Calculated properties

compound	space group	system	functional	remark	result
m-hafnium(IV) oxide	-	Y-on-Hf substitution paired with H at an interstitial site, spin-polarized, total moment 1 μB at charge state -1 and 0 μB at charge state -2, not the lowest-energy structure but a metastable one at charge state -2	HISS	one charge is never the lowest (negative U); the pair isn't bound at some charges; this method missed its lab check	transition level above valence band (-1/-2) 6.55 eV; transition level below conduction band (-1/-2) 0.03 eV
V_N–2H complex near the interface of Si3N4 on the polar Al0.25Ga0.75N faces	-	1.2 Å deep in a-Si3N4 beyond interface no. 1 (metal-polar Al0.25Ga0.75N(0001))	DFT (r2SCAN)	one site in one model; not checked against measurements	binding energy (positive if bound) relative to 2 separate atoms of interstitial H 5.7 Å into the amorphous Si3N4 (Fermi level at mid-gap of Al0.25Ga0.75N) 0.70 eV
0.25 ML O(hcp)/Ru(0001)-(2×2)	-	Si atom (bonded to H and 2 N, and to 2 Ru of the surface) of intact adsorbed SiH2(NEt2)2, 0.57 nm⁻² coverage	r2SCAN on r2SCAN+rVV10 geometries	partly dissociated, with a bond stretched by over 18%; at best metastable, as a reacted form is lower; a bond of the surface opens	Bader charge of Si (ground state) 2.47 e; Bader charge of Si (with the core hole, counting its charge) 1.62 e; adsorbate's gain of Bader electrons with the core hole (which overstates the charge transfer) 1.31
pristine Rh(111)	-	C atom (bonded to 3 H and N; one of 9 alike) of intact adsorbed Ta(NMe2)5, 1.01 nm⁻² coverage	RPBE ΔSCF on r2SCAN+rVV10 geometries	not checked against measurements; at best metastable, as a reacted form is lower; the hole is probably overscreened in this small cell; a charge-transfer final state, so the main line may lie higher	core-level C 1s binding-energy shift (relative to C bonded to 3 H and N in gaseous Ta(NMe2)5, after adding the adsorbate-free surface's work function) 0.03 eV
Ga2O3 in the amorphous state	-	O atom (bonded to 3 Ga; 3.62 Å from the defect) at interstitial H (charge +1; as a hydroxyl; nearest metals Ga at 2.4 Å, Ga at 2.4 Å, Ga at 2.5 Å, Ga at 2.5 Å and Ga at 2.6 Å)	HSE06 on r2SCAN geometries	such values missed their lab check; a learned potential made the glass	quadrupole coupling C_Q of ¹⁷O 5.70 MHz
CH2CHCHCH(ads) → CHCHCHCH(ads) + H(ads) on Al-terminated Ni2Al3(10-11)	-	-	harmonic transition-state theory on RPBE//rev-vdW-DF2	-	log10 of the forward rate constant in s⁻¹ (200 °C) 0.9; log10 of the forward rate constant in s⁻¹ (300 °C) 3.2; log10 of the forward rate constant in s⁻¹ (400 °C) 4.7; log10 of the backward rate constant in s⁻¹ (300 °C, per site at unit coverages) 4.5
Si(100)-(2×1):F with one F on each dimer atom	-	etch step Br(g) → Br (on its neighbour Si), with the surface's Si-Si parted (the first reaction of Br• near the Si-Si dimer bond of (*Si)2(*SiF)SiF), 1.18 nm² surface cell	r2SCAN+rVV10	the path was followed in a higher electronic state; without the halogen atom's spin-orbit coupling	zero-point correction to the reaction energy (from the separated reactants to the product) 0.01 eV
Ga-Zn-O in the amorphous phase (Ga:Zn at. ratio 2:1)	-	O atom (of a hydroxyl; neighbours Ga at 1.84 Å (which has 4 O), Zn at 1.89 Å (4 O); H at 0.987 Å; 0.99 Å from the defect) at interstitial H (charge +1; as a hydroxyl; nearest metals Zn at 2.4 Å, Ga at 2.5 Å, Ga at 2.8 Å, Ga at 2.8 Å and Ga at 2.9 Å)	HSE06 on r2SCAN geometries	such values missed their lab check; a learned potential made the glass; includes a lasting rearrangement of the glass	quadrupole coupling C_Q of ¹⁷O 6.82 MHz; field-gradient asymmetry η 0.72
gallium monophosphide	-	Cd-on-Ga substitution paired with a Mg-on-Ga substitution, charge -1, spin 1/2, about Cs symmetry, nucleus: Cd with 4 P at 2.48 to 2.52 Å, part of the defect, 2.52 Å from the atom with the most spin	DD-PBE0 on HSE06 geometries	-	net spin on the atom (in its Voronoi cell) 0.040 electrons
amorphous In-Ga-Zn oxide (In:Ga:Zn = 1:2:1)	-	In atom (neighbours O at 2.03, 2.05, 2.07 and 2.07 Å; nearest metal Zn at 3.27 Å; 2.26 Å from the defect) at an O vacancy (charge +2; the missing O was bonded to 2 In, 1 Ga and 1 Zn; nearest metals Ga at 2.1 Å, In at 2.3 Å, Zn at 2.6 Å, In at 3.1 Å and Zn at 3.3 Å)	DFT (r2SCAN)	such values missed their lab check, which had only other elements; a learned potential made the glass	quadrupole coupling C_Q of ¹¹⁵In -183 MHz; field-gradient asymmetry η 0.26
HBr adsorbed on bare α-Al2O3(1-102)	-	coverage 0.82 per nm², intact	r2SCAN+rVV10	not checked against measurements; at best metastable, as a reacted form is lower in r2SCAN+rVV10	adsorption energy (negative if bound) -0.59 eV
SiO2 on Si(001) under 1.5% biaxial compression	-	O atom (bonded to 2 Si at 1.60 to 1.71 Å with an angle of 140°; 3.0 Å from the defect's centre; 1.8 Å into the amorphous SiO2 from the interface) at interstitial O (charge -1; spin moment 1 μB; 4.1 Å into the amorphous SiO2 from the interface) in a stack	r2SCAN ΔSCF on HSE06 geometries	atoms' shifts narrowly missed their lab check; one small model of the interface; the mean of any spin-split line; includes a wider rearrangement of the stack; atoms move off their sites; a lower structure may be missing; not converged with the cell's size	core-level O 1s binding-energy shift (relative to the mean line inside the amorphous SiO2 without the defect) -2.04 eV
I adatom on Si-terminated tetragonal MoSi2(112) at a (CH3)3CN precoverage of 2.4 nm⁻²	-	surface cell area 1.65 nm²	RPBE//rev-vdW-DF2	the same calculation in rev-vdW-DF2 missed its lab check on clean surfaces; the clean surface's cell may differ in width	change in adsorption energy from the clean surface (positive if weaker) 0.60 eV
SnS2 monolayer on a polar single-layer CuBiP2S6 substrate	-	√3×√3 supercell stacked on 1×1 with a 30° rotation, lattice mismatch taken up by the polar layer, whose dipole points towards the SnS2 on its side with Cu	HSE06 on r2SCAN+rVV10 geometries	not checked against measurements	valence band offset (SnS2's edge minus the polar layer's) -0.936 eV; valence band edge of SnS2 relative to the vacuum below the polar layer -7.744 eV; conduction band offset (SnS2's edge minus the polar layer's) -1.393 eV; conduction band edge of SnS2 relative to the vacuum below the polar layer -5.255 eV
aluminium nitride	-	B-on-Al substitution paired with a Sc-on-Al substitution, spin-1/2 center with charge -1 and roughly C1 symmetry	hybrid DFT (HSE06)	-	net spin on all the Al atoms 0.35 electrons; net spin on all the B atoms 0.03 electrons; net spin on all the N atoms 0.28 electrons; net spin on all the Sc atoms 0.34 electrons
thermal ALD of NiSi on Ni/Si-terminated NiSi(010) (axes b < a < c) from Ni(CH2CHCH2)2, then Si3H8	-	doses: 10 Pa for 2 s then 100 Pa for 10 s, with 5 s purges	a mean-field microkinetic model on rev-vdW-DF2 (worse than guessing on published processes)	this model missed its lab check; growth from the precursor alone may be false; the precursor already loosens a ligand as it lands; the model has no sink for the precursor's carbon, so any that stays limits growth; saturation is unsure, as dense layers rebuild the surface; by-products leave only because the model's crowding weakens their binding; unlimited, CVD-like growth from an endless supply of gas, off the film's composition, with solid C favoured	net Ni growth per cycle (300 °C) 150 atoms/nm²; net Si growth per cycle (300 °C) 300 atoms/nm²; net Ni growth per cycle (400 °C) 12000 atoms/nm²; net Si growth per cycle (400 °C) 24000 atoms/nm²
baddeleyite (zirconium(IV) oxide)	-	Ga-on-Zr substitution paired with a Nb-on-Zr substitution, charge +1, spin 1/2, about C1 symmetry, nucleus: Ga with 6 O at 1.91 to 2.15 Å, part of the defect, 2.15 Å from the atom with the most spin	hybrid DFT (HSE06)	a lower, rearranged state exists	quadrupole coupling eQVzz/h of ⁶⁹Ga 22.2 MHz; field-gradient asymmetry η 0.77; net spin on the atom (in its Voronoi cell) -0.007 electrons; net s spin on the atom (in its PAW sphere) -0.003 electrons; net p spin on the atom (in its PAW sphere) -0.005 electrons; net d spin on the atom (in its PAW sphere) -0.001 electrons
wurtzite ZnO	P63mc	Br on O's site, charge +1, no free-carrier scattering, 1e20 defects/cm³, averaged over directions	HSE06 (partly with r2SCAN force constants) + T-matrix and Boltzmann transport	the same calculation in r2SCAN missed its lab check on dopants that give free carriers; the defect's scattering is probably a little low	lattice thermal conductivity at 300 K (with only the defect's force-constant change) 39.8 W/(m K)
wurtzite GaN	P63mc	Fe on Ga's site next to a vacancy of Ga, net spin 6 μB at charge -2 and 5 μB at charge -3, in a metastable form at charge -3	HISS	the spin is unsure; from an extrapolated curve; such barriers missed their lab check, and real ones can be far lower	classical capture barrier from the configuration-coordinate curves (hole capture at charge -3) 1.58 eV
lone W adatom on stepped Re(0001) at the B step (triangular microfacet)	-	-	transition-state theory on PBEsol with r2SCAN+rVV10's prefactor	the same calculation in r2SCAN+rVV10 missed its lab check on barriers; the prefactor is assumed, and may be tenfold off	rate per path of descending the step by exchange (25 °C) 0.0076 s⁻¹; rate per path of descending the step by exchange (100 °C) 6.1 s⁻¹; rate per path of descending the step by exchange (250 °C) 12000 s⁻¹; rate per path of descending the step by exchange (400 °C) 850000 s⁻¹
slab of hexagonal wurtzite Zn0.67Mg0.33O(0001) in contact on both sides with the (0001) surface of short-circuited hafnium electrodes	-	8 cation planes thick, ordered alloy with zigzag chains of the rarer cation, hcp Hf strained to fit the film, single domain, at the interface that the polarization points away from	r2SCAN+rVV10	not checked against measurements; an interface reacted	areal density of contacts from the film's O to the electrode's Hf 55.1 per nm²; shortest length of contacts from the film's O to the electrode's Hf 2.01 Å; mean length of contacts from the film's O to the electrode's Hf 2.24 Å; areal density of contacts from the film's Zn to the electrode's Hf 22.0 per nm²; shortest length of contacts from the film's Zn to the electrode's Hf 2.75 Å; mean length of contacts from the film's Zn to the electrode's Hf 2.85 Å
Ti2AlC	P63/mmc	Be migration by the vacancy mechanism, on Al's site, paired with a vacancy of Al	DFT (r2SCAN)	not checked against measurements	solute-vacancy binding energy (positive if they attract) 0.05 eV
Si-rich hydrogenated amorphous silicon nitride (a-SiN:H, 13 at.% H, Si52N56H16 supercell)	-	reaction Si-H + HBr → Si-Br + H2 of one molecule with one Si-H bond, one 1.48 Å bond chosen as representative, whose attacked Si has 1 H, 2 N and 1 Si neighbours and whose leaving H has 1 Si	PBE0-D3(BJ) on r2SCAN+rVV10 geometries	the glass is a bond-switching model; the molecule is no longer intact at the start	calculated gap of the cell at Γ (with the molecule beside it, before it reacts) 4.14 eV
low-cristobalite SiO2(101) (single-silanol coverage: 4.9 nm⁻²)	-	band of the Y-O stretch of OH bonded to Y (one mode per cell) at the reacting site before the step Y-O-H* + HfCl4 → Y-O-HfCl3* + HCl (earlier: YCp3 binds at O-H and loses Cp as CpH, then H2O replaces the grafted group's Cp with OH, releasing CpH (twice)), cell area 1.6 nm²	DFT (PBEsol)	one OH had gained or lost an atom beforehand, which the equation doesn't show	mean length of the stretching bonds 2.016 Å